According to BEEF-vdW, tetragonal Bi2AuCuBa4 (P4/mmm) has a volume per atom of 37.6 Å3/atom.
At the r2SCAN+rVV10 level, hexagonal AlN (aluminum nitride) (P6_3/mmc) shows a mass per unit volume of 2.230 g/cm3, a mean distance to the closest neighbouring atom of 1.792 angstrom, an a-axis lattice constant of 3.104 angstrom, a lattice parameter c of 7.317 angstrom and a mean Al-site bond distance (CN = 3) of 1.792 angstrom. Experiment gives AlN (graphite-like (g-AlN), P63/mmc) a = 3.08 Å (film, few-monolayer epitaxial layer on nitrided Si(111)). Experiment gives AlN (hexagonal, P63mc) a density of 3.26 g/cm³ (theoretical).
At the HSE level, rhombohedral CrVTa3N5 (R3m) shows a magnetic moment of 0.44 μ_B/atom.
At the PBEsol+DMFT level, rhombohedral CuYO3 (R-3c) shows a max. long-lived d moment (PM state) of 0.129 μB, an instantaneous d-shell moment (maximum over sites) of 0.949 μB and a quasiparticle mass enhancement 1/Z of 1.346.
According to r²SCAN, orthorhombic Al2In3N3Sb2 (Imm2) has a calculated bandgap of 0.00 eV.
According to GGA-PBEsol, half-Heusler NiYSb ((001) biaxial strain, ε = -0.8%) has an E_strain of 2.280 meV/atom.
According to r²SCAN, trigonal ordered AlP0.5As0.25Sb0.25 (P3m1) has a volume per atom of 23.2 Å3/atom.
At the GGA-PBEsol level, Li2CaAsP (Fmm2) (Fmm2 order) (remark: doubtful: it relaxed to a cell whose proportions differ from the given one's by over 8%) shows a calculated bandgap of 0.00 eV.
According to PBEsol+SOC, cubic WCo (Pm-3m) (remark: not the ground state) has a N(E) within ~0.2 eV of E_F of 1.834 states/eV per atom, a largest on-site spin moment of 1.133 μB and a largest single-atom μ_orb (magnitude) of 0.102 μB.
At the SevenNet-l3i5 (machine-learned potential) level, hexagonal Al3Ti2Hf2 (P6/mmm) ([1-100] axis strained uniaxially by +1.5%) shows a volume per atom of 18.2 Å3/atom.
At the DFT-LDA level, tetragonal Sc2Sr2O5 (P4/mmm) ([100] axis strained uniaxially by -3%) shows a calculated minimum direct band gap of 2.044 eV.
At the rVV10 level, monoclinic C28H14O6 (P2_1/c) (2 GPa) (remark: doubtful: the cell isn't fully relaxed) shows an effective mass of electrons of 1.94 m₀.
At the PBEsol+SOC level, hexagonal Mn2Ge (P6_3/mmc) shows a N(E) within ~0.2 eV of E_F of 0.947 states/eV per atom, a largest on-site spin moment of 2.204 μB and a largest single-atom μ_orb (magnitude) of 0.044 μB.
According to DFT-LDA, triclinic CH3N3O2S (P-1) ([001] axis strained uniaxially by +1%) has an effective mass of electrons of 6.11 m₀.
According to HSE06+D3(BJ), NbWS2Se2 (P-3m1) has a N(E) within ~0.4 eV of E_F of 0.304 states/eV per atom.
According to r2SCAN+rVV10, orthorhombic GeSi5C5Sn (Pmm2) has a reflectivity at 589 nm of 18.11 %, an index of refraction at 589 nm of 2.434, a k (589 nm) of 0.310, an index of refraction at 193 nm of 2.691 and a k (193 nm) of 2.312.